DFT results

monoclinic C₅Nb₂TaW₃ (space group Cm, #8), +2% biaxial strain in the (010) plane, other dimensions held / r²SCAN / density of states N(E) averaged over approximately EF ± 0.4 eV: 0.386 states/eV per atom / E(ε) − E(0): 17.59 meV atom⁻¹ / direction-averaged in-plane stress σip (positive for tension): 11.57 GPa